Simulation summary

PET-OMat-S (machine-learned potential) run on La-Ru-Ir compound La2RuIr3 (P6_3/mmc), (10-10) slab, 4.7 Å film finished: surface energy = 1.31 J/m²
DFT-r2SCAN run on Ni-In-Bi compound Ni8In2Bi (P4/mmm) finished: lattice constant a = 3.691 Å, lattice constant c = 11.10 Å
DFT-PBEsol run on Au-Ag-Zn compound AuAg6Zn2 (C2/m), (001) slab, 9.5 Å film finished: density of states within about 0.2 eV of the Fermi level = 0.273 states/eV per atom
r2SCAN+SOC run on In2Ga2AlAs5 (I-4m2) finished: hole mass (harmonic mean over directions) = 0.102 m_e
SevenNet-l3i5 (machine-learned potential) run on ordered Ta0.75Nb0.25CoP (Pm) finished: shear modulus (Hill average) = 78.66 GPa, Young's modulus (Hill average) = 212.9 GPa, highest zone-centre vibration of the computed cell = 374.7 cm⁻¹, energy of mixing from TaCoP and NbCoP in the Pnma structure = -1.193 meV/atom, Poisson's ratio (Hill average) = 0.353, longitudinal speed of sound in a polycrystal = 5.678 km/s
HSE06+D3(BJ) run on Cu2MoBr6 (copper molybdenum bromide) (R-3), sheet, 1 layer (remark: doubtful) finished: calculated band gap = 0.41 eV
DFT-HSE06 run on CdTe (cadmium telluride) (Pbca), (010) slab, 9.2 Å film finished: surface energy = 0.15 J/m²
optPBE-vdW run on Cu2MoSe4 (copper molybdenum selenide) (I-42m) finished: hole mass (harmonic mean over directions) = 0.719 m_e
r2SCAN+D3(BJ) run on Bi3InS6 (Cm), Se substituting for S (site 3 of 6), 1 in 18 finished: lattice constant a = 6.866 Å, lattice constant b = 3.964 Å, lattice constant c = 18.74 Å, mean distance from the doped site to its 3 nearest neighbours = 2.825 Å, change in volume per atom = 0.673 %
DFT-HSE06 run on Ba-Ca-Pd compound BaCa3Pd (I4mm), neutral Pd vacancy, 25-atom cell, from the pure elements (remark: doubtful: it includes the strain energy of another functional's geometry) finished: formation energy = 1.78 eV
MS-PBEl run on TiWB2 (titanium tungsten boride) (Pmc2_1), (010) slab, 13.4 Å film finished: density of states within about 0.2 eV of the Fermi level = 0.364 states/eV per atom
DFT-r2SCAN run on Sc4In2AlN7 (scandium indium aluminum nitride) (Imm2), neutral N vacancy (site 2 of 7), 28-atom cell finished: mean outward shift of the defect site's first shell of neighbours = 0.044 Å, largest shift of a host atom = 0.109 Å
DFT-r2SCAN run on WSi2C3 (Imm2) finished: lattice constant a = 3.034 Å, lattice constant b = 9.607 Å, lattice constant c = 4.612 Å, density = 6.818 g/cm³, mean distance to the nearest neighbour = 1.903 Å, shortest distance between two atoms = 1.874 Å
DFT-r2SCAN run on RbLi2YCl6 (rubidium lithium yttrium chloride) (R-3), (11-20) slab, 9.7 Å film finished: electron affinity = 2.51 eV
DFT-PBEsol run on RbKAuAs (rubidium potassium gold arsenide) (Ama2), (110) slab, 4.9 Å film finished: ionization potential = 2.40 eV
DFT-r2SCAN run on Zn7Mg5Ge6O24 (P1) finished: highest zone-centre vibration of the computed cell = 813.7 cm⁻¹, energy of mixing from Zn2GeO4 and Mg2GeO4 in the R-3 structure = -2.039 meV/atom